Q: What does SCAN give for Pt$_{2}$AgGa (space group P4/mmm, no. 123) (remark: doubtful: it includes the strain energy of another functional's geometry)?
A: The formation energy from the elements is -0.43 eV per atom.

Task: estimate the r²SCAN result for platinum digermanide (space group Pnnm, no. 58).
Answer: formation energy from the elements -0.32 eV per atom

Q: What does r²SCAN give for LaPtGe2 (space group Cmcm)?
A: The formation energy from the elements is -1.03 eV per atom.

Task: estimate the r²SCAN result for NbCoGe (space group Pnma).
Answer: formation energy from the elements -0.44 eV per atom